Computed values

Calculations on monoclinic Cs2O2Zn (P21/c) with r²SCAN yield a ρ_calc of 4.95 g cm⁻³, an E_hull (compound itself excluded from the hull) of 40 meV atom⁻¹ and an E_coh of 3.10 eV per atom.
With PBEsol, we obtain for monoclinic CSi2Tb2W2 (C2/m) a ρ_calc of 10.35 g cm⁻³ and a DOS at EF of 0.27 per eV per atom.
With r²SCAN, we obtain for trigonal KNb2Se4 (P-3m1) a ρ_calc of 5.55 g cm⁻³, an E_coh of 4.50 eV per atom and a DOS at EF of 0.44 per eV per atom.
With r²SCAN, we obtain for triclinic LiO5PTi (P-1) a ρ_calc of 3.18 g cm⁻³, an E_hull (compound itself excluded from the hull) of 14 meV atom⁻¹ and an E_coh of 5.81 eV per atom.
Calculations on cubic La3Y (Pm-3m) with PBE yield a ρ_calc of 5.84 g cm⁻³, an E_coh of 4.21 eV per atom and a DOS at EF of 1.49 per eV per atom.
Calculations on cubic LaRu (Pm-3m) with r²SCAN yield a ρ_calc of 8.90 g cm⁻³, an E_coh of 5.16 eV per atom and a DOS at EF of 0.667 per eV per atom.
With r²SCAN, we obtain for Heusler AlNi2Sc a ρ_calc of 5.80 g cm⁻³, an E_hull (compound itself excluded from the hull) of -12 meV atom⁻¹, an E_coh of 4.85 eV per atom and a DOS at EF of 0.54 per eV per atom.
Calculations on 4H-CSi with r²SCAN yield a ρ_calc of 3.22 g cm⁻³, an E_hull (compound itself excluded from the hull) of -299 meV atom⁻¹ and an E_coh of 6.44 eV per atom. When it is measured, the density is 3.22 g/cm³ (4H, 298 K, from lattice parameters). When CSi (phase not stated) is measured, the cohesive energy is 295 kcal/mol.
With r²SCAN, we obtain for orthorhombic MgO3Se (Pnma) a ρ_calc of 4.42 g cm⁻³ and an E_coh of 4.31 eV per atom.
Calculations on tetragonal Cl4K2Sr (I-42d) with r²SCAN yield a ρ_calc of 2.66 g cm⁻³, an E_hull (compound itself excluded from the hull) of 18 meV atom⁻¹ and an E_coh of 3.73 eV per atom.
Calculations on RbBaAl3Si (P4/nmm) with r²SCAN yield a ρ_calc of 3.24 g cm⁻³, an E_hull (compound itself excluded from the hull) of 94 meV atom⁻¹, an E_coh of 3.21 eV per atom and a DOS at EF of 0.21 per eV per atom.
Calculations on CdI2-type RhTe2 with r²SCAN yield a ρ_calc of 8.02 g cm⁻³, an E_hull (compound itself excluded from the hull) of 35 meV atom⁻¹, an E_coh of 3.76 eV per atom and a DOS at EF of 0.55 per eV per atom. As measured, it has a density of 8.26 g/cm³ (X-ray density).
With r²SCAN, we obtain for Rb2CaH4 (I4/mmm) a ρ_calc of 2.41 g cm⁻³ and an E_coh of 2.28 eV per atom.
With r²SCAN, we obtain for triclinic F6NbV (P-1) a ρ_calc of 3.70 g cm⁻³, an E_hull (compound itself excluded from the hull) of 4 meV atom⁻¹ and an E_coh of 5.24 eV per atom.
With r²SCAN, we obtain for monoclinic NiRaSi (C2/m) a ρ_calc of 6.48 g cm⁻³, an E_coh of 3.99 eV per atom and a DOS at EF of 0.701 per eV per atom.
Calculations on LaRu2C2 (Fddd) with r²SCAN yield a ρ_calc of 8.59 g cm⁻³, an E_hull (compound itself excluded from the hull) of 40 meV atom⁻¹, an E_coh of 6.55 eV per atom and a DOS at EF of 0.51 per eV per atom.